Simulation summary

amorphous SiO2 with 4.1 OH per nm², O atom (in C4H11O3Si; bonded to H and Si; donating an H bond to O) of the adsorbed product of the step O-Si(OEt)3* + H2O → O-Si(OH)(OEt)2* + EtOH (earlier: Si(OEt)4 binds at O-H and loses OEt as EtOH), coverage 0.69 per nm² by r²SCAN ΔSCF on r²SCAN+rVV10 geometries (remark: its lab check passed, but had no case like this; one small patch, and a learned potential made the glass; the surface is metastable, as it has a lower form; the product may have lower forms) → O 1s binding energy (referenced to the vacuum level of the adsorbate-free surface, calibrated to one measured line) 537.98 eV, O 1s CLS relative to the substrate component -0.23 eV, O 1s initial-state shift vs. the substrate line -0.69 eV, final-state contribution to the O 1s core-level shift relative to the substrate peak 0.46 eV
hydroxylated monoclinic HfO2(-111), with 2.3 terminal OH and 2.3 bridging OH per nm², O atom (bonded to P, and to Hf of the surface) of intact adsorbed BuPO3H2, coverage 0.76 per nm² by PBEsol ΔSCF on r²SCAN+rVV10 geometries (remark: its lab check passed, but had no case like this; at best metastable, as a reacted form is lower) → O 1s binding energy (referenced to the vacuum level of the adsorbate-free surface, calibrated to one measured line) 536.46 eV, O 1s CLS relative to the substrate component 1.11 eV
OH-terminated amorphous Al2O3 (7.2 OH nm⁻²), surface O atom (bonded to 2 H and Al; donating an H bond to O; 0.7 Å below the adsorbate-free surface's top heavy atom) beside reacted HF (split into F (on Al) and H (on O)), adsorbed at a surface density of 0.90 × 10¹⁴ per cm² by PBEsol ΔSCF on r²SCAN+rVV10 geometries (remark: its lab check passed, but had no case like this; one small patch, and a learned potential made the glass; the surface is metastable, as it has a lower form; other products may be lower) → O 1s binding energy (referenced to the vacuum level of the adsorbate-free surface, calibrated to one measured line) 539.17 eV, O 1s CLS relative to the substrate component 3.13 eV